Computed values

crystal & space group & system & method & remark & energy relative to the most stable adatom site on the terrace [eV] \\
\hline
Al & Fm-3m & copper as a solute on the (111) face, unreconstructed, with the B step (close-packed, with a triangular microfacet), on the vicinal (332) surface with terraces 13.1 Å wide, one Cu per 8.5 Å of step, with Cu as an adatom on the terrace, in an fcc hollow & PBEsol & not checked against measurements; on a coarse k-mesh & 0.00 \\